Formula & System & Method & Remark & Segregation energy from its most stable form, off the lattice sites beside an empty Co site, in bulk CoSi2 (negative if bound) [eV] \\
\hline
Ti substituting for Co at the coincidence interface of Si-terminated CoSi2(111) with Ta-terminated WC-type TaN(0001) & substituting for Co 1.2 Å from the interface plane, one solute atom per 0.86 nm², matched at 7:12 surface cells, rotated by 10.9°, TaN strained by -2.2% and -2.2% & r²SCAN & not checked against measurements; an idealized interface, with no sites tried inside the TaN & 0.09 \\